First-principles data

Formula, Space group, System, Method, Largest lasting moment of a d shell in the paramagnet [μB], Largest instantaneous moment of a d shell [μB]
AlB2-type HfB2, P6/mmm, "Cr substituting for Hf, 25% Cr", PBEsol+DMFT, 0.968, 2.186